First-principles data

Formula & System & Method & Remark & Result \\
\hline
monoclinic Ga₂O₃ & V(Ga)-In(Ga) complex, charge -1, spin 1, on the Ga site with 4 O at a mean 1.84 Å and the Ga site with 6 O at a mean 2.00 Å, about Cs symmetry, nucleus: O with 2 Ga at 1.98 Å, with the most spin & hybrid DFT (HSE06) & - & ¹⁷O HFC principal value A_ii (lowest in magnitude) 43.2 MHz; ¹⁷O HFC principal value A_ii (second largest in magnitude) 44.3 MHz; largest-magnitude principal value of the ¹⁷O hyperfine tensor -159 MHz; A_iso^core(¹⁷O) 58.0 MHz \\
oxygen vacancy with incorporated hydrogen near the interface between amorphous ZrO₂ and the amorphous Al₂O₃ beneath it & 0.6 Å into the amorphous ZrO2 from interface 1 & hybrid DFT (HSE06) & one site in one model; the glass itself may hold the carrier; this method missed its lab check & 0/-1 CTL referenced to the VBM of amorphous ZrO₂ 4.73 eV \\